Computed values

[r2SCAN+U] Cu1 Nb18 O36 Ti5 in P1, #1: calculated density = 5.38 g/cm3, formation energy ΔE_cp relative to the most competing phases = 61 meV/atom, DOS at the Fermi level = 0.08 per eV per atom
[DFT (r2SCAN)] LiPt6Zn2 in P42/mnm: calculated density = 16.80 g/cm3, formation energy ΔE_cp relative to the most competing phases = 55 meV/atom, cohesive energy = 4.73 eV/atom, DOS at the Fermi level = 0.35 per eV per atom
[DFT (r2SCAN)] Ga1 Gd1 Zn1 (10-13) surface in P6_3/mmc, #194: workfunction = 3.43 eV
[DFT (r2SCAN)] Ruddlesden-Popper Ba2ZrO4: calculated density = 6.02 g/cm3, formation energy ΔE_cp relative to the most competing phases = -9 meV/atom, cohesive energy = 6.38 eV/atom
[hybrid DFT (HSE06)] Ag2Mo2O7 in P-1: formation enthalpy = -1.44 eV/atom
[hybrid DFT (HSE06)] As4 Mg1 Si2 Zn1 in I-4, #82: calculated electronic band gap = 1.81 eV
[r2SCAN+rVV10] Co2 Ir1 (001) surface in Cmcm, #63, no spin: workfunction = 5.45 eV
[r2SCAN+rVV10] Sr2ScSbO6 in P21/c: shear modulus G = 89 GPa, Young's modulus (Y) = 226 GPa